Calculated properties

[DFT-PBEsol] W2Mo2CrN5 [P3m1], -0.75% uniaxial strain along [0001]: cell volume per atom = 9.6 Å3/atom
[DFT-HSE06] LiAgC2 [P-6m2], +1.5% biaxial strain in the (0001) plane: lattice parameter a = 3.887 Å, lattice parameter c = 5.330 Å, volumetric mass density = 3.306 g/cm^3, mean nearest-neighbour distance = 1.712 Å, minimum first-shell distance around Ag = 2.046 Å, maximum first-shell Ag–neighbour separation r_max = 2.046 Å